Calculated properties

Q: What does hybrid DFT (HSE06) give for neutral antisite silicon on the germanium sublattice (Si_{Ge}) (site 1 of 4) in Sn7Ge4Si (P3m1, No. 156) (36-atom supercell, referenced to the pure elements) (remark: doubtful: it includes the strain energy of another functional's geometry)?
A: The formation energy E_f is 0.29 eV.

Task: estimate the hybrid DFT (HSE06) result for DyBiV2O8 (I-4m2, No. 119) (remark: doubtful: it includes the strain energy of another functional's geometry).
Answer: mixing energy relative to DyVO4 and BiVO4 in the I41/amd structure 3.477 meV per atom

Q: What does DFT (PBEsol) give for the (110) face of TaMo (P4mm, No. 99) (9.0-Å-thick slab)?
A: The γ_surf is 2.96 J/m^2.

Q: What does DFT (PBEsol) give for the (100) face of Rh3Sn (I4/mmm, No. 139) (7.9-Å-thick slab)?
A: The work function φ is 4.79 eV.